Simulation summary

[r2SCAN+rVV10] hydroxylated hexagonal La2O3(0001), with 10.0 OH per nm², C atom (bonded to O and 2 C) of intact adsorbed acetylacetone (enol), coverage 0.83 per nm² (remark: one of several forms of this termination; the surface is metastable, as it has a lower form; at best metastable, as a reacted form is lower; a bond of the surface opens): bonded C–O distance = 1.31 Å, shortest C–C bond = 1.37 Å, upper end of the C–C bond-length range = 1.51 Å, vertical position with respect to the top non-H surface atom prior to adsorption = 1.3 Å
[harmonic transition-state theory on rev-vdW-DF2] reaction HCO* → CH* + O* on Ni-terminated δ-Ni2Si(100) (axes b < a < c) precovered with 15.3 Si per nm², in-plane cell area 1.05 nm² (remark: this method missed its lab check on clean surfaces' barriers): log10 of the forward rate constant in s⁻¹ at 200 °C = 6.9, log10 of the forward rate constant in s⁻¹ at 300 °C = 8.0, log10 of the forward rate constant in s⁻¹ at 400 °C = 8.8, log10 of the reverse rate constant in s⁻¹ at 300 °C, per site at unit coverages = -8.5
[HSE06 at r2SCAN's lattice] C (space group Fd-3m), Mg on C's site next to interstitial C, charge -2, C1 but nearly Cs symmetry, local vibrational mode: the highest of 2 found about its light atoms, mostly of atoms other than the defect's C (remark: the defect has a further local mode, which wasn't calculated): harm. freq. = 1646 cm⁻¹
[RPBE on r2SCAN geometries] NbSi2 (space group P6222, hexagonal), bismuth substituting for niobium, chemical potentials bounded by the elemental phases or spontaneous vacancy formation, competing compounds not considered (remark: not checked against measurements): Bi impurity formation energy in the Nb-rich limit, referenced to bulk Bi = 6.19 eV, Bi impurity formation energy in the Si-rich limit, referenced to bulk Bi = 4.61 eV
[HSE06-D3(BJ)//r2SCAN+rVV10 with a ωB97M-V cluster correction] Si(100)-(2×1), with one Cl on each dimer atom, etch step (*O)2(*SiCl)SiCl + Cl2(g) → (*O)2SiCl2 + *SiCl2 (Cl2 breaking the Si-Si dimer bond; O inserted in two of its back bonds), 1.18 nm² cell (remark: r2SCAN+rVV10 missed its lab check on barriers; a lower path may exist): E_a (from the adsorbed state) = 1.21 eV, transition-state energy minus the sum of the isolated reactant energies = 1.04 eV, E_a (reverse) = 4.04 eV, overall forward barrier (maximum energy rise between any two states in reaction order) = 1.21 eV
[DD-PBE0 on HSE06 geometries] wurtzite AlN (space group P63mc), Li on Al's site next to Ti on Al's site, charge +1, spin 1, about C1 symmetry, nucleus: Al with 4 N at 1.87 to 1.89 Å, 4.61 Å from the atom with the most spin (remark: the ground state is unsure; the isotropic part lacks core polarization): a_iso(²⁷Al) = -13.5 MHz, axial part b of the aluminum-27 hyperfine interaction (A∥ = A_iso + 2b) = 0.65 MHz
[B3LYP-D4/C-PCM] second transition state for Si–O bond cleavage in Si(OH)2F-OSiH3 (SiO2 cluster model) by H3PO4 in aqueous solution, no further explicit waters, etchant at 1 mol/L, associative path; at this point: H transfer: interatomic distance r(Si-O) for the bond to the departing group = 1.803 Å, imaginary-mode frequency ν_i (magnitude) = 409 cm⁻¹
[ωB97M-V/SMD//B3LYP-D4 with no outer waters and a literature proton hydration energy] aqueous deprotonation reaction [Ce(C2O4)(H2O)7]⁺ → [Ce(C2O4)(OH)(H2O)4] + H⁺ + 2 H2O, ligand, in any protonation state: oxalate (remark: this method missed its lab check; the method's mean absolute error on like measurements is 4.1 log units; a structure keeps a stray imaginary mode): acid ionization constant (pK_a) at 25 °C = 8.5, standard reaction Gibbs energy at 25 °C = 48.6 kJ mol⁻¹
[PBE0-D3(BJ)//ωB97X-D3(BJ)] protolytic elimination of CH4 from WH2(CH3)4 + H2 to form WH3(CH3)3 in the gas phase (remark: the same calculation in ωB97M-V missed its lab check on transition metals' reaction enthalpies): H(products) − H(reactants) at 298 K = -76.1 kJ mol⁻¹
[r2SCAN on r2SCAN+rVV10 geometries] amorphous silicon nitride with excess silicon and 13 at.% incorporated H (SiN:H, simulated as Si52N56H16), reaction Si-H + HBr → Si-Br + H2 of one molecule with one Si-H bond, lowest-lying among such bonds considered (remark: the same calculation in r2SCAN+rVV10 missed its lab check on reaction energies; the glass is a bond-switching model): E(reacted glass) + E(gas-phase by-product) − E(pristine glass) − E(gas-phase reactant) = -1.12 eV
[LAK on r2SCAN geometries] non-crystalline Ga2O3, O atom (bonded to 3 Ga; 3.74 Å from the defect) at an O vacancy (charge +2; the missing O was bonded to 4 Ga; nearest metals Ga at 2.1 Å, Ga at 2.1 Å, Ga at 2.3 Å, Ga at 2.4 Å and Ga at 3.1 Å) (remark: such values missed their lab check; a learned potential made the glass): ¹⁷O quadrupole coupling constant (C_Q) = 5.64 MHz
[r²SCAN] HfZrO4 (space group Pc, monoclinic), scandium substituting for hafnium paired with yttrium substituting for zirconium, ordered phase of the alloy, minimum-energy defect configuration at each q (remark: not checked against measurements): relaxation volume ΔV_rel of the 0 charge state = 10.9 Å3, rate of change of formation energy with (001) in-plane biaxial tensile strain at charge 0 = -135 meV/%, strain coefficient of the formation energy for uniaxial stress along [100], tension positive, charge state q = 0 = 3 meV/%
[rev-vdW-DF2//r2SCAN+rVV10] LaCl3(10-10) slab, reaction LaH* + 2 Cl* → La vacancy + LaHCl2(g) at a top La atom (originally bonded to 8 Cl), surface area of 1.96 nm² per cell (remark: not checked against measurements): E_des of the etch product = 4.69 eV
[HSE06+D3(BJ)//r2SCAN+rVV10] Sn_4 cluster on 1L-MoTe2, unreacted with the surface (remark: the same calculation in r2SCAN+rVV10 missed its lab check; the program warned about an electronic state): E(heaped or upright) − E(flat-lying) = 0.85 eV
[r2SCAN on r2SCAN+rVV10 geometries] GaN(10-10) (clean surface), C atom (bonded to F and 2 C, and to Ga of the surface; one of 2 alike) of intact adsorbed hexafluorobutadiene, areal coverage of 1.01 per square nanometer: ground-state QTAIM charge of C = 0.36 e, atoms-in-molecules (AIM) charge on C with the core vacancy present and its charge counted = -0.34 e, gain in QTAIM electron population of the adsorbate due to the core hole (exaggerates the charge transfer) = 0.60
[r2SCAN+rVV10 + transition-state theory with a kT/h prefactor] Hf2=O• dangling bond near the a-HfO2/1L WS2 interface, 1.5 Å into the amorphous HfO2 from interface 2, total charge 0, reaction: O-H → bare O + H on a nearby anion (remark: one path at one site in one model; not checked against measurements): log10 of the ZPE-corrected forward rate constant in s⁻¹ at 125 °C = 8.6, log10 of the ZPE-corrected forward rate constant in s⁻¹ at 400 °C = 10.6